First-principles data

HSE run on MgIn2 (space group Cm), (010) surface, 5.0 Å film (remark: doubtful: it includes the strain energy of another functional's geometry) finished: surface energy γ = 0.50 J/m^2
GGA-PBEsol run on tetragonal MoZrHf (space group I4mm), (100) slab, 6.7 Å film (remark: doubtful: the cells may differ in a second way, such as a distortion that only some of them made, so their differences needn't come from the stated change) finished: surface energy γ = 2.17 J/m^2
HSE run on orthorhombic Cr3CAs (space group Cmcm), (110) slab, 8.4 Å film (remark: not the ground state; doubtful: it includes the strain energy of another functional's geometry) finished: surface energy γ = 1.44 J/m^2
DFT-LDA run on tetragonal GaP (space group P4_2/mnm), (001) slab, 7.7 Å film (remark: doubtful: it includes the strain energy of another functional's geometry) finished: surface energy γ = 0.87 J/m^2 [experimental value: GaP (F-43m): surface energy = 2.6 J/m² (single crystal, (100) face, indentation bend fracture)]
HSE run on tetragonal MoV2 (space group I4/mmm), (110) slab, 8.5 Å film (remark: doubtful: it includes the strain energy of another functional's geometry) finished: surface energy γ = 2.74 J/m^2
GGA-PBEsol run on tetragonal MgCa2Ba (space group P4mm), (110) slab, 11.6 Å film finished: surface energy γ = 0.49 J/m^2
HSE run on TiRu4Ge3 (space group I4/mmm), (100) surface, 10.6 Å film (remark: doubtful: it includes the strain energy of another functional's geometry) finished: surface energy γ = 1.82 J/m^2
r2SCAN+rVV10 run on tetragonal VFr2OF5 (space group I4mm), (100) slab, 12.7 Å film (remark: doubtful: it includes the strain energy of another functional's geometry) finished: surface energy γ = 0.20 J/m^2